DFT results

crystal; system; functional; remark; result
Si(110):H (one H per top Si atom) after 9.6 nm⁻² of the H is displaced by Br; reaction H(surface) + HBr(g) → Br(surface) + H2(g), 1.25 nm² supercell; HSE06//r2SCAN+rVV10; "r2SCAN+rVV10 missed its lab check on metals; a rebuilt layer, which a real surface needn't reach"; "average reaction energy from zero to this coverage -0.36 eV; mean reaction energy between 7.2 nm⁻² and this coverage -0.01 eV"
initially bare amorphous Al2O3, after adsorbing 0.9 HF per nm²; reaction HF(g) → HF(surface, split or whole), 1.11 nm² cell; r2SCAN+rVV10; "not checked against measurements; a rebuilt layer, which a real surface needn't reach; one patch of a glass that a learned potential made"; average reaction energy from zero to this coverage -2.80 eV
initially bare wurtzite ZnO(10-10) with 1.5 O per 100 Å² each replaced by 2 F; reaction O(surface) + 2 HF(g) → 2 F(surface) + H2O(g), 1.34 nm² supercell; RPBE//r2SCAN+rVV10; not checked against measurements; "average reaction energy from zero to this coverage -1.42 eV; mean reaction energy between 0.7 nm⁻² and this coverage -1.48 eV"
initially clean cubic TaN(100) after adsorption of 10.4 Cl atoms per nm²; reaction 1/2 Cl2(g) → Cl(surface), 0.77 nm² supercell; RPBE//r2SCAN+rVV10; "not checked against measurements; a rebuilt layer, which a real surface needn't reach; r2SCAN+rVV10's magnetism here may be an artefact; the slab may be too thin; the starting surface has a lower form"; "average reaction energy from zero to this coverage -1.90 eV; mean reaction energy between 7.8 nm⁻² and this coverage -1.36 eV"
TiN(111), with a full layer of O in the places of the next N, after adsorbing 12.9 F per nm²; reaction HF(g) → F(surface) + 1/2 H2(g), 0.93 nm² supercell; r2SCAN+rVV10; "not checked against measurements; a rebuilt layer, which a real surface needn't reach"; average reaction energy from zero to this coverage -0.88 eV
(0001)-oriented AlN with NH2 (θ = 0.75) and NH3 (θ = 0.25) on separate top Al atoms, after F-for-NH2 substitution at an areal density of 6.0 × 10¹⁴ cm⁻²; reaction NH2(surface) + HF(g) → F(surface) + NH3(g), 1.00 nm² supercell; rev-vdW-DF2//r2SCAN+rVV10; "not checked against measurements; the polar slab has an unscreened field"; "average reaction energy from zero to this coverage -1.48 eV; mean reaction energy between 3.0 nm⁻² and this coverage -1.39 eV"
initially bare amorphous InGaZnO4, after adsorbing 5.2 H per nm²; reaction 1/2 H2(g) → H(surface), 1.16 nm² cell; RPBE//r2SCAN+rVV10; "not checked against measurements; a rebuilt layer, which a real surface needn't reach; one patch of a glass that a learned potential made"; "average reaction energy from zero to this coverage -0.41 eV; mean reaction energy between 3.4 nm⁻² and this coverage 0.17 eV"
initially bare monoclinic ZrO2(-111), after replacing 0.8 O per nm² by 2 Cl each; reaction O(surface) + Cl2(g) → 2 Cl(surface) + 1/2 O2(g), 1.33 nm² cell; HSE06//r2SCAN+rVV10; not checked against measurements; average reaction energy from zero to this coverage -1.40 eV